Calculated properties

LAK on r²SCAN geometries gives an In atom (bonded to 6 O; 3.54 Å from the defect) at an O vacancy (charge 0; the missing O was bonded to 3 In and 1 Ga; nearest metals In at 1.7 Å, Ga at 1.7 Å, In at 2.6 Å, In at 2.8 Å and In at 3.5 Å) in a-InGaZnO (In:Ga:Zn = 3:1:1) (remark: such values missed their lab check, which had only other elements; a learned potential made the glass) a C_Q (e²qQ/h) of ¹¹⁵In of -146 MHz.